Simulation summary

At the ωB97M-V//r2SCAN+rVV10 with a CCSD(T) cluster correction level, the reaction O-BCl2* + H2O + H2O → O-BCl(OH)* + HCl + H2O (co-reactant's ligand exchange; following O-H* + BCl3 → O-BCl2* + HCl; the grafted B is bonded to one O of the surface) on α-cristobalite SiO2(101) with 4.9 single silanols per nm² (1.63 nm² cell) (remark: not checked against measurements) shows a co-adsorption energy of both molecules before reaction, negative if bound of -1.52 eV, a reaction energy ΔE, separated reactants → separated products of -0.52 eV, a pre-desorption reaction energy, from separated reactants to adsorbed products of -1.31 eV and a combined desorption energy of both gas-phase products of 0.79 eV.
According to ωB97M-V//r2SCAN+rVV10, the etch step (*Si)2(*SiH)SiF + HF(g) + HF(g) → (*Si)2SiF2 + *SiH2 + HF(g) (HF breaking the Si-Si dimer bond, with a second HF as the proton's relay) on H-terminated Si(100)-(2×1), one H per dimer atom (periodic surface cell, 1.18 nm² in area) (remark: not checked against measurements) has a co-adsorption energy of both molecules before reaction (negative if bound) of -0.67 eV and a ΔE (separated reactants → separated products, best site) of -1.64 eV.